Compound, Symmetry, Case, Theory, Remark, Result, measured
BaSr2Li4, Immm, -, HISS, doubtful: it relaxed to a cell whose proportions differ from the given one's by over 8%, volume 40 Å³ per atom, -
CdPb₄Te₅, I4/mmm, -, HSE06, -, lattice constant a 4.567 Å; lattice constant c 31.97 Å; density 7.867 g/cm³; mean distance to the nearest neighbour 3.116 Å; shortest distance from Cd to its first shell of neighbours 2.998 Å; longest distance from Cd to its first shell of neighbours 3.229 Å, -
Ge₂H₇N₃O₂, P1̄, -, optB86b-vdW, -, mean electron mass 1.63 electron masses, -
hexagonal tungsten(VI) oxide, P6/mmm, under +1.12% shear between [11̄00] and [0001], HSE06, -, mean electron mass 0.28 electron masses, "unstrained WO3 (P21/c): electron mass 0.9 m_e (298 K, approximate value)"
Ca₂GaNaO₄, I4̄2m, -, MACE-MPA-0 (machine-learned potential), doubtful: it relaxed to a cell whose proportions differ from the given one's by over 8%, shear modulus (Hill average) 21.45 GPa; Young's modulus (Hill average) 57.42 GPa; elastic constant C11 111.9 GPa; elastic constant C12 47.75 GPa; elastic constant C13 56.57 GPa; elastic constant C33 52.85 GPa, -
Ag₂MgS₄Si, Pmn2₁, -, PBEsol, -, mean electron mass 0.22 electron masses, -
RuAlCo, Pmm2, -, r2SCAN, not the ground state, energy of formation -0.3 eV per atom, -
CoCsS₂, Immm, (100) in-plane biaxial strain of -2.25%, r2SCAN, -, net moment 0.9 μB per atom, -
FeB-type manganese monoboride, -, -, TM, -, density of states within about 0.2 eV of the Fermi level 0.464 states/eV per atom; spin polarisation near the Fermi level 31.72 %; largest spin moment on one atom 1.939 μB, -
Ba2FeTaO6, P4/mmm, -0.8% biaxial strain in the (001) plane, HSE06, not the ground state, largest spin moment on one atom 4.236 μB, -
HfZr3Ti3Al, P3m1, -, PET-OMAD-S (machine-learned potential), without LO-TO splitting, top optical phonon 293 cm⁻¹, -
Cs₃S₄Ta, I4̄2m, -, HSE06, -, calculated band gap 3.7 eV, -
CePt, Pm3̄m, -, rSCAN, -, net moment 0.5 μB per atom, -
BiInMgSn, P4mm, -, SevenNet-l3i5 (machine-learned potential), -, volume 27 Å³ per atom, -
ordered CrS₁.₅Se₀.₅, P3m1, -, PET-OMat-S+D3(BJ) (machine-learned potential), without LO-TO splitting, top optical phonon 499 cm⁻¹, -
PtS₈Sn₂Zr, P3m1, +3% axial strain in the [11̄00] direction, r²SCAN+rVV10, -, volume 22 Å³ per atom, -